Computed values

[DFT-PBEsol] ZnIn3AsTe4 in P1, on the lattice of ZnIn3AsSe4: calculated bandgap energy = 0.74 eV
[DFT-PBEsol] Mg2TiGeSe6 in R3: calculated bandgap energy = 0.00 eV